Calculated properties

Al2In3N4Sb (No. 160) / PET-MAD-S 1.6 (machine-learned potential) (remark: without LO-TO splitting) / top optical phonon: 760 cm⁻¹
MgSe2Ti3Zr3 (No. 189) / PBEsol / elastic constant C33: 170.9 GPa / elastic constant C44: 72.23 GPa / Poisson's ratio (Hill average): 0.299 / longitudinal speed of sound in a polycrystal: 5.677 km/s / transverse speed of sound in a polycrystal: 3.042 km/s / elastic Debye temperature: 386.7 K
AsLa4 (No. 221) / r2SCAN / volume: 40.1 Å³ per atom
β-GaS (No. 194), -2.25% uniaxial strain along [0001] / PBEsol on HSE06 bands + spin-orbit coupling / electron mobility at 300 K (mean over directions): 56.29 cm²/(V s) / electron mobility at 300 K (along the stress): 42.34 cm²/(V s) / electron mobility at 300 K (across the stress, on average): 63.27 cm²/(V s) / hole mobility at 300 K (mean over directions): 95.76 cm²/(V s) / hole mobility at 300 K (along the stress): 217.7 cm²/(V s) / hole mobility at 300 K (across the stress, on average): 34.78 cm²/(V s) [lab value: GaS (P63/mmc): electron mobility 25 cm²/(V s) (single crystal, 298 K, Hall mobility, n-type, under illumination, photo-Hall effect); unstrained GaS (P63/mmc): hole mobility 80 cm²/(V s)]
Hf3Se8W (No. 187) / rVV10 / elastic constant C33: 42.73 GPa / elastic constant C44: 5.84 GPa / Poisson's ratio (Hill average): 0.304
Al2As5In5P2 (No. 160) / PET-MAD-S 1.6 (machine-learned potential) / lowest optical phonon at the zone centre (negative if imaginary): 28.26 cm⁻¹ / mean lattice thermal conductivity at 300 K: 16.77 W/(m K) / lattice thermal conductivity across the c axis at 300 K: 18.64 W/(m K) / lattice thermal conductivity along the c axis at 300 K: 13.02 W/(m K) / mean lattice thermal conductivity at 300 K with a single isotope of each element: 16.79 W/(m K)
SSn2Te3 (No. 164) / HSE06 / density of states within about 0.4 eV of the Fermi level: 0.427 states/eV per atom
BaLaN (No. 129) / PBEsol (remark: doubtful: differences from other cells or methods may come from unequal k-meshes, smearings or other settings; without LO-TO splitting) / top optical phonon: 373 cm⁻¹